When the gas-phase dissociation Sc(NH2)(OiPr)2⁻ → Sc(OiPr)2 + NH2⁻ is calculated with ωB97M-V//ωB97X-D3(BJ) (remark: not checked against measurements), the dissociation energy at 0 K is 3.73 eV. We ran ωB97M-V//ωB97X-D3(BJ) on the gas-phase dissociation InMe2(iPr-amd)⁻ (rearranged) → InMe(iPr-amd) + CH3⁻ (iPr-amd: N,N'-diisopropylacetamidinato) (remark: not checked against measurements; the ion is at best metastable) and found that its dissociation energy at 0 K is 2.63 eV.